Simulation summary

CdI2-type SiS2 (P-3m1), at 4 GPa / HSE06+D3 / volume change: -9.768 %
KNiGaF6 (P312, no. 149), spins parallel / mBEEF / largest on-site spin moment: 1.763 μB